Computed values

Within DFT-LDA, Hf0.5Zr0.5O2 in space group Pca2₁ (No. 29) ((101) film at +2% biaxial strain, one quasi-random Hf16Zr16O64 cell, single domain, axis 1 the long one and 3 along the polarization as counted from fluorite) (remark: not checked against measurements) is found to have an elastic stiffness constant C44 of 83 GPa, an elastic stiffness constant C55 of 81 GPa and an elastic stiffness constant C66 of 121 GPa.
polar orthorhombic (Pca21) HfO2 with Gd on 6.25% of the cation sites and compensating vacancies on 1.56% of the O sites ((111) film at +2% biaxial strain, one quasi-random Hf30Gd2O63 cell, single domain, axis 1 the long one and 3 along the polarization as counted from fluorite) was studied in DFT-LDA (remark: not checked against measurements), where its elastic stiffness constant C44 equals 82 GPa, its elastic stiffness constant C55 equals 68 GPa and its elastic stiffness constant C66 equals 107 GPa.
the polar Pca2₁ phase of Hf0.5Zr0.5O2 with 6.25 cat.% Ce ((111) film at -2% biaxial strain, one quasi-random Hf15Zr15Ce2O64 cell, single domain, axis 1 the long one and 3 along the polarization as counted from fluorite) was studied in DFT-LDA (remark: not checked against measurements), where its elastic stiffness constant C44 equals 89 GPa, its elastic stiffness constant C55 equals 98 GPa and its elastic stiffness constant C66 equals 136 GPa.
Sc- and Nb-codoped o-ZrO2 (Pca2₁), Sc at 3.12% and Nb at 3.12% of the cation sublattice (stress-free, one quasi-random Zr30ScNbO64 cell, single domain, axis 1 the long one and 3 along the polarization as counted from fluorite) was studied in r2SCAN+rVV10 (remark: not checked against measurements), where its elastic stiffness constant C44 equals 87 GPa, its elastic stiffness constant C55 equals 89 GPa and its elastic stiffness constant C66 equals 125 GPa.
Within r2SCAN+rVV10, polar orthorhombic ZrO2 (space group 29) with cation-site Ba at 6.25% and compensating O vacancies on 3.12% of the O sublattice ((001) film at +2% biaxial strain, one quasi-random Zr30Ba2O62 cell, single domain, axis 1 the long one and 3 along the polarization as counted from fluorite) (remark: not checked against measurements) is found to have an elastic stiffness constant C44 of 73 GPa, an elastic stiffness constant C55 of 54 GPa and an elastic stiffness constant C66 of 70 GPa.
Lu- and Nb-codoped o-HfO2 (Pca2₁), Lu at 3.12% and Nb at 3.12% of the cation sublattice (stress-free, one quasi-random Hf30LuNbO64 cell, single domain, axis 1 the long one and 3 along the polarization as counted from fluorite) was studied in r2SCAN+rVV10 (remark: not checked against measurements), where its elastic stiffness constant C44 equals 97 GPa, its elastic stiffness constant C55 equals 98 GPa and its elastic stiffness constant C66 equals 140 GPa.
polar orthorhombic Hf0.5Zr0.5O2 (space group 29) with cation-site Lu at 6.25% and compensating O vacancies on 1.56% of the O sublattice ((001) film at 0% biaxial strain, one quasi-random Hf15Zr15Lu2O63 cell, single domain, axis 1 the long one and 3 along the polarization as counted from fluorite) was studied in r2SCAN+rVV10 (remark: not checked against measurements), where its elastic stiffness constant C44 equals 87 GPa, its elastic stiffness constant C55 equals 84 GPa and its elastic stiffness constant C66 equals 120 GPa.
polar orthorhombic Hf0.5Zr0.5O2 (space group 29) with cation-site Ba at 6.25% and compensating O vacancies on 3.12% of the O sublattice ((001) film at +2% biaxial strain, one quasi-random Hf15Zr15Ba2O62 cell, single domain, axis 1 the long one and 3 along the polarization as counted from fluorite) was studied in r²SCAN (remark: not checked against measurements), where its elastic stiffness constant C44 equals 73 GPa, its elastic stiffness constant C55 equals 47 GPa and its elastic stiffness constant C66 equals 66 GPa.
Within DFT-LDA, polar orthorhombic Hf0.5Zr0.5O2 (space group 29) with cation-site Ba at 3.12% and compensating O vacancies on 1.56% of the O sublattice (stress-free, one quasi-random Zr16Hf15BaO63 cell, single domain, axis 1 the long one and 3 along the polarization as counted from fluorite) (remark: not checked against measurements) is found to have an elastic stiffness constant C44 of 88 GPa, an elastic stiffness constant C55 of 90 GPa and an elastic stiffness constant C66 of 122 GPa.
Within DFT-LDA, polar orthorhombic (Pca21) Hf0.5Zr0.5O2 with Ti on 6.25% of the cation sites ((111) film at +1% biaxial strain, one quasi-random Hf15Zr15Ti2O64 cell, single domain, axis 1 the long one and 3 along the polarization as counted from fluorite) (remark: not checked against measurements) is found to have an elastic stiffness constant C44 of 86 GPa, an elastic stiffness constant C55 of 81 GPa and an elastic stiffness constant C66 of 127 GPa.
polar orthorhombic (Pca21) ZrO2 with Ce on 12.5% of the cation sites ((001) film at 0% biaxial strain, one quasi-random Zr28Ce4O64 cell, single domain, axis 1 the long one and 3 along the polarization as counted from fluorite) was studied in DFT-LDA (remark: not checked against measurements), where its elastic stiffness constant C44 equals 80 GPa, its elastic stiffness constant C55 equals 81 GPa and its elastic stiffness constant C66 equals 113 GPa.
Within r2SCAN+rVV10, polar orthorhombic (Pca21) ZrO2 with N on 3.12% of the anion sites and compensating vacancies on 1.56% of the O sites (stress-free, Zr32O61N2 cell, single domain, axis 1 the long one and 3 along the polarization as counted from fluorite) (remark: not checked against measurements) is found to have an elastic stiffness constant C44 of 82 GPa, an elastic stiffness constant C55 of 84 GPa and an elastic stiffness constant C66 of 116 GPa.